crystal, symmetry, system, method, remark, relative energy E_rel (reference: P31c structure) [meV/atom]
β-Ge3N4, P63/m, started as P63/m, LDA, -, 0.81
β-Si3N4, P63/m, started as P63, PBE+D3, doubtful: it includes the strain energy of another functional's geometry, -2.64